First-principles data

## TaFeTe2 [P3m1], sheet, number of layers: 3
r2SCAN+D3(BJ) results
energy of cleavage: 0.44 J/m^2

## InRhF6 [C2/m], sheet, number of layers: 2
PET-MAD-S 1.6+D3(BJ) (machine-learned potential) results
energy of cleavage: 0.36 J/m^2

## ZrPt2S2Se4 [Cm], sheet, number of layers: 4
HSE06+D3 results
energy of cleavage: 0.32 J/m^2

## Sc2CF2 [P-3m1], sheet, number of layers: 4
vdW-DF3-opt1 results
energy of cleavage: 0.37 J/m^2